DFT (r2SCAN) gives wolframite-type gallium tantalate (-2% (010) biaxial strain) a volume of 10 Å³/atom.